quartz (silica) (P3_221), As–C defect pair (As_Si–C_Si) by r²SCAN (remark: the host may rearrange around As_Si–C_Si(-1)) => metastable trap level E_t − E_v (0/1-) 2.73 eV